First-principles data

TaC (Fm-3m, No. 225), under uniaxial tension along [111], all other stress components relaxed | r2SCAN (remark: past the first instability in r2SCAN) | Ta-C bond length (most elongated bond of this type) under a tensile strain of 12.5%: 2.290 Å | Ta-C bond length (most elongated bond of this type) under a tensile strain of 15%: 2.305 Å | Ta-C bond length (most elongated bond of this type) under a tensile strain of 17.5%: 2.320 Å | Ta-C bond length (most elongated bond of this type) under a tensile strain of 20%: 2.336 Å | Ta-C bond length (most elongated bond of this type) under a tensile strain of 22.5%: 2.353 Å | Ta-C bond length (most elongated bond of this type) under a tensile strain of 25%: 2.370 Å
amorphous In-Ga-Zn-O (In:Ga:Zn = 5:1:3), In atom (bonded to 6 O; 2.33 Å from the defect) at interstitial H (charge -1; as a hydroxyl; nearest metals In at 2.3 Å, Zn at 2.5 Å, In at 2.5 Å, In at 2.7 Å and Zn at 3.0 Å) | r2SCAN (remark: such values missed their lab check, which had only other elements; a learned potential made the glass; metals trap two of the electrons, and in HSE06 such forms are almost never as stable as charge +1; includes a lasting rearrangement of the glass) | C_Q (e²qQ/h) of ¹¹⁵In: 207 MHz | quadrupolar asymmetry: 0.66
O vacancy with 2 N in place of 2 O beside it near the interface of amorphous Al2O3 on amorphous InGa3Zn2O8, in the amorphous Al2O3, 0.7 Å away from interface 1 | HISS (remark: one site in one model; shallow levels aren't counted; the defect moves or rebonds away from this site; includes a wider rearrangement of the stack; a more oxidized form may be more stable; a broken-symmetry spin state) | stable defect charge at EF − EV = 0, with EV that of a-InGa3Zn2O8: 6 e
wurtzite AlN (P63mc), Si on Al's site next to Zr on Al's site, charge 0, spin 1, about C1 symmetry, nucleus: Al with 4 N at 1.84 to 1.91 Å, 3.19 Å from the atom with the most spin | PBEsol on HSE06 geometries | site spin magnetisation (Voronoi-cell integration): 0.011 electrons
LaF3 (0001), ligand transfer F* + HfCl4 → Cl* + HfFCl3, which hands Cl to a top La atom (originally bonded to 9 F), 1.33 nm^2 surface supercell | HSE06-D3(BJ)//r²SCAN+rVV10 (remark: not checked against measurements) | adsorption energy of the reactant in the initial state, negative when bound: -2.11 eV | ΔE_rxn (separated reactants → separated products): -0.42 eV | ΔE_rxn (separated reactants → adsorbed products, before desorption): -2.27 eV | desorption energy (E_des) of the gas-phase product: 1.85 eV
lone Zr adatom at a square-microfaceted A step on Rh(111) | transition-state theory on RPBE with PBEsol's prefactor (remark: the same calculation in r2SCAN+rVV10 missed its lab check on barriers) | single-path rate of terrace migration by hopping at 25 °C: 6.6e+07 s⁻¹ | single-path rate of terrace migration by hopping at 100 °C: 5.4e+08 s⁻¹ | single-path rate of terrace migration by hopping at 250 °C: 5.9e+09 s⁻¹ | single-path rate of terrace migration by hopping at 400 °C: 2.2e+10 s⁻¹
Al(CH3)2 adsorbed on Al-terminated RuAl(100) precovered with 14.9 Al per nm², 1.07 nm² cell | r²SCAN+rVV10//rev-vdW-DF2 (remark: the same calculation in rev-vdW-DF2 missed its lab check on clean surfaces; the layer is metastable) | formation energy E_f with respect to solid aluminum and gaseous CH4 and H2: 0.67 eV | weakening of adsorption relative to the clean surface (positive if weaker): -0.21 eV
amorphous Ga2O3, Ga atom (bonded to 5 O; 2.59 Å from the defect) at interstitial H (charge -1; as a hydroxyl; nearest metals Ga at 2.4 Å, Ga at 2.4 Å, Ga at 2.6 Å, Ga at 2.6 Å and Ga at 2.6 Å) | HSE06 on r²SCAN geometries (remark: such values missed their lab check; a learned potential made the glass; metals trap two of the electrons; includes a lasting rearrangement of the glass) | ⁷¹Ga quadrupolar coupling constant C_Q: 15.2 MHz
HfO2 (Pca21, No. 29), vacancy–titanium complex (V_{O}–Ti_{Hf}), charge -2, spin 1, on the O site with 4 Hf at a mean 2.18 Å, about C1 symmetry, nucleus: Hf with 6 O at 2.03 to 2.23 Å, 3.72 Å from the atom with the most spin | HSE06 (remark: hardly checked against measurements for such a metal; the electron may be partly the host's own; the isotropic part lacks core polarization) | ¹⁷⁷Hf A-tensor eigenvalue of smallest magnitude: 5.53 MHz | ¹⁷⁷Hf HFC principal value Aii (second largest in magnitude): 5.99 MHz | principal component of A(¹⁷⁷Hf) with the largest absolute value: 7.80 MHz
α-quartz GeO2 (P3121, No. 152), fluorine–fluorine complex (F_{O}–F_{O}), charge +1, spin 1/2, about C1 symmetry, nucleus: F with 1 Ge at 1.79 Å, part of the defect, 2.18 Å from the atom with the most spin | r²SCAN on HSE06 geometries (remark: this charge is never the stable one) | site spin magnetisation (Voronoi-cell integration): 0.102 electrons
a-HfO2 on a-Al2O3, O atom (bonded to 3 Al at 1.77 to 1.81 Å; 2.0 Å from the defect's centre; 3.0 Å into the amorphous Al2O3 from the interface) at an O vacancy (charge +2; 4.2 Å into the amorphous Al2O3 from the interface) in a stack | HSE06 ΔSCF (remark: atoms' shifts narrowly missed their lab check; one small model of the interface; includes a wider rearrangement of the stack) | ΔEB(O 1s) relative to the same atom in the defect-free system: 1.45 eV
the aqueous cleavage of the W-O bond of WO2(OH)-OWO2OH (a cluster model of WO3) by water, 4 further explicit waters, in pure water, hydrolysis | ωB97M-V/C-PCM//B3LYP-D4 (remark: this method missed its lab check; includes the metal's uptake of water; the metal may hold too few waters; forms with a further bridge, which can be much lower, were left out) | ΔG of the reactant complex vs. separated reactants (25 °C): -88.2 kJ mol⁻¹ | relative Gibbs free energy of the W–O cleavage TS at 25 °C (separated reactants = 0): -42.5 kJ mol⁻¹ | ΔG of the product complex vs. separated reactants (25 °C): -63.9 kJ mol⁻¹
surface step AlH(CH3)2(ads) → AlH(CH3)(ads) + CH3(ads) on Al/Ni-terminated NiAl(110) with a preadsorbed Cp coverage of 2.4 nm⁻², cell cross-section 1.64 nm^2 | harmonic transition-state theory on r²SCAN+rVV10//rev-vdW-DF2 (remark: the same calculation in rev-vdW-DF2 missed its lab check on clean surfaces' barriers; the search may have missed a lower arrangement of the layer; any barrier to entering the layer is left out) | log10 of the reactive sticking coefficient at 300 °C, neglecting site blocking by the layer: 0.0
alpha-Al2O3, aluminum-site gold (Au_{Al}), charge +1, spin 1/2, about C1 symmetry, nucleus: Au with 6 O at 1.97 to 2.16 Å, part of the defect and with the most spin | PBEsol on HSE06 geometries | site spin magnetisation (Voronoi-cell integration): 0.386 electrons
transition state in the aqueous cleavage of the Si-H bond of SiH3-H by acid hydrolysis with H3O⁺, 3 further explicit waters, etchant at 1 mol/L, direct path with no adduct; at this point: Si-O forms, Si-H breaks and 3 H transfers | ωB97M-V/SMD//B3LYP-D4 | WBI(Si–H_leaving): 0.41 | IAO charge on the central Si atom: 0.80 e | IAO charge on the leaving H: -0.19 e | WBI(Si–O, forming): 0.35
In-doped antipolar orthorhombic Pbca HfO2 with 6.25% In on the cation sites and 1.56% charge-compensating O vacancies on the O sites, εxx = εyy = -2% referred to the polar phase's (111) plane, this phase's own lowest-energy orientation, one SQS realization, Hf30In2O63 | HSE06 on r²SCAN+rVV10 geometries (remark: not checked against measurements) | energy referenced to the polar Pca21 film: -5.8 meV per formula unit